Calculated properties

| Compound | Case | Functional | Remark | Net Hf growth per cycle (100 °C) [atoms/nm²] | Net Si growth per cycle (100 °C) [atoms/nm²] |
|---|---|---|---|---|---|
| thermal ALD of HfSi on Si-terminated HfSi(210) (axes b < c < a) from HfF4, then SiCl4, then H2 | doses: 10 Pa for 2 s then 100 Pa for 10 s then 100 Pa for 10 s, with 5 s purges | a mean-field microkinetic model on optB88-vdW//rev-vdW-DF2 (worse than guessing on published processes) | this model missed its lab check; some by-products' volatility is assumed; no growth of HfSi, with solid HfF4 favoured; that may be false, as this functional puts deposition too far uphill | 0.00 | 0.00 |